Calculated properties

[r²SCAN] amorphous oxide of In and Ga in the atomic ratio 2:1, O atom (bonded to 2 In and 1 Ga; to 3 In and 1 Ga without the defect; 3.26 Å from the defect) at an O vacancy holding one H (charge -1; as H on metal; the missing O was bonded to 4 In; nearest metals In at 2.0 Å, In at 2.2 Å, In at 2.4 Å, In at 2.6 Å and Ga at 3.4 Å) (remark: such values missed their lab check; a learned potential made the glass; it may ionize in a larger cell; metals trap two of the electrons, and in HSE06 such forms are almost never as stable as charge +1; includes a lasting rearrangement of the glass): C_Q (e²qQ/h) of ¹⁷O = 5.02 MHz, asymmetry parameter η of the electric field gradient tensor = 0.40